Calculated properties

compound; space group; method; convex hull distance ΔE_hull [meV atom⁻¹]; atomization energy per atom [eV atom⁻¹]; crystal density [g/cm^3]
MgGaAlO4; Imma, no. 74; r²SCAN; 18; 5.61; 4.55